Simulation summary

Task: estimate the r2SCAN result for a Na dopant on a Ca site in LiCa<sub>3</sub>SbO<sub>6</sub> [#167] (substitution level 1/12).
Answer: M<sub>tot</sub> per cell 1 μB and highest spin magnetic moment among all atomic sites 0.078 μB

Q: What does PBEsol give for a Ru dopant on a Ti site in Cs<sub>2</sub>TlTiCl<sub>6</sub> [#225] (substitution level 1/4) (remark: doubtful)?
A: The M<sub>tot</sub> per cell is 2 μB.

Task: estimate the PBEsol result for In substituting for Ti in TiO2-II [Pbcn] (1 in 16) (remark: doubtful).
Answer: M<sub>tot</sub> per cell 0.410 μB and highest spin magnetic moment among all atomic sites 0.022 μB

Q: What does Hartree-Fock give for lead incorporated on the sodium sublattice (site 1 of 3) in Na₂UF₆ [P3̄] (1 in 8)?
A: The M<sub>tot</sub> per cell is 9 μB and the highest spin magnetic moment among all atomic sites is 1.768 μB.